DFT results

hydrogen interstitial defect in a-In-Hf-O, In/Hf = 5/1, charge state -1, H bonded to two In atoms (1.74 and 2.05 Å), closest O 2.43 Å away from H; r2SCAN (remark: a learned potential made the glass; this method's wavenumbers just missed their lab check); highest harmonic wavenumber of H: 1830 cm-1; Bader charge of H: -0.40 e
V_O filled by one H in amorphous In-Mg-O, In:Mg = 5:1, charge state -1, H bonded to two In atoms (1.83 and 1.98 Å), closest O 2.82 Å away from H; r2SCAN (remark: a learned potential made the glass; this method's wavenumbers just missed their lab check); highest harmonic wavenumber of H: 1515 cm-1; Bader charge of H: -0.45 e